Formula; Symmetry; Method; Remark; Energy of mixing from GaAlS3 and GaAlTe3 in the Cmc21 structure [meV/atom]
Al2Ga2Te3S3; Cm, No. 8; PBE0; doubtful: it includes the strain energy of another functional's geometry; 51.50